Calculated properties

Task: estimate the PET-OMat-S (machine-learned potential) result for the zirconium chromium nitride Zr₃Cr₂N₅ (C2/m).
Answer: G_VRH 112.1 GPa, aggregate Young's modulus Y (VRH) 289.9 GPa, Poisson's ratio ν_H in the Hill approximation 0.293, polycrystalline longitudinal sound velocity 7.471 km/s, transverse elastic wave velocity in the polycrystal 4.045 km/s and elastic Debye temperature θ_D 607.1 K

Q: What does r2SCAN meta-GGA give for ordered Cs₂Te₀.₅Se₂.₅ (Cm)?
A: The formation enthalpy is -1.0 eV per atom.

Q: What does r²SCAN+D3(BJ) give for ordered Si₀.₂₅Ge₀.₇₅S₂ (I4̄2m)?
A: The compression modulus is 35 GPa.

Task: estimate the PET-OMat-S (machine-learned potential) result for intermetallic CoNi₃Cu₂ (P3m1).
Answer: volume per atom 11 Å³/atom

Q: What does DFT (PBEsol) give for Sn substituting for In (site 2 of 2) in La9In3O2 (P-3m1) (1 in 6)?
A: The substitution energy is -0.7 eV.

Task: estimate the DFT (PBEsol) result for the (100) face of strontium magnesium germanide SrMgGe (Pnma) (slab thickness = 7.8 Å) (remark: doubtful: the gap is so narrow that the bands may be crossed or inverted).
Answer: computed direct gap E_g,dir 0.019 eV

Q: What does DFT (PBEsol) give for Mo substituting for Ta in TaNb2W5 (I4/mmm) (1 in 4)?
A: The substitution energy is 0.1 eV.

Task: estimate the r²SCAN+rVV10 result for iron incorporated on the aluminum sublattice (site 2 of 3) in ordered In₀.₆₂₅Al₀.₃₇₅As (Cm) (1 of 6 replaced) (remark: doubtful: it includes the strain energy of another functional's geometry).
Answer: substitution energy 2.0 eV

Task: estimate the r²SCAN-L result for S substituting for B in NiB (Cmcm) (1 in 12).
Answer: DOS near E_F (about ±0.4 eV) 0.404 states/eV per atom

Task: estimate the BEEF-vdW result for the silver telluride Ag₃Te₂ (P4̄2₁m).
Answer: DOS near E_F (about ±0.2 eV) 0.735 states/eV per atom

Task: estimate the HSE06 hybrid DFT result for Na substituting for Cu in stannite Cu2ZnSiTe4 (I-42m) (1 in 10).
Answer: computed largest gap near E_F 1.201 eV and computed energy gap between occupied and unoccupied states 1.201 eV
When undoped Cu2ZnSiTe4 (stannite, I-42m) is measured, the band gap is 1.47 eV (300 K, direct).

Task: estimate the r2SCAN meta-GGA result for BaLa₂N₂Se₂Sr (Pc).
Answer: mean shortest distance from Ba to any other atom 2.829 Å and mean shortest distance from Sr to any other atom 2.701 Å

Q: What does r²SCAN+D3(BJ) give for a neutral Pt interstitial in Pt5PdSe12 (C2/m) (36-atom cell)?
A: The DOS near E_F (about ±0.4 eV) is 0.308 states/eV per atom.

Q: What does HSE06 hybrid DFT give for the (11-20) surface of SrCuAs (P-6m2) (4.2 Å film)?
A: The computed direct gap E_g,dir is 0.910 eV.

Q: What does TASK give for the (001) face of strontium indium phosphide Sr₃In₂P₄ (Pnnm) (slab thickness = 6.4 Å)?
A: The EA is 3.1 eV.

Task: estimate the SCAN0 result for AsCa₂Cs₂P (P4mm).
Answer: computed largest gap near E_F 3.194 eV and computed energy gap between occupied and unoccupied states 3.194 eV